Calculated properties

| crystal | system | method | remark | initial-state In 1s core-level binding energy shift relative to the In average in the defect-free film [eV] | initial-state In 1s core-level shift (CLS) from the same atom's binding energy in the pristine structure [eV] |
|---|---|---|---|---|---|
| amorphous InGaZnO4 | In atom (bonded to 5 O; to 6 O without the defect; 2.40 Å from the defect) at an O vacancy (charge 0; the missing O was bonded to 2 In and 2 Zn; nearest metals In at 1.7 Å, Zn at 1.8 Å, In at 2.4 Å, Ga at 3.0 Å and Zn at 3.5 Å) | r2SCAN | not checked against measurements; a learned potential made the glass; includes a lasting rearrangement of the glass; with the core hole its sign may differ | -0.15 | 0.12 |